| formula | method | remark | n-type barrier height [eV] | p-type barrier height [eV] |
|---|---|---|---|---|
| Co2Si on Si(111) | r²SCAN with HSE06 band edges | - | 0.64 | 0.47 |
| PdGa on O-terminated diamond(111) | r²SCAN with HSE06 band edges | this method failed its lab check | 4.23 | 1.06 |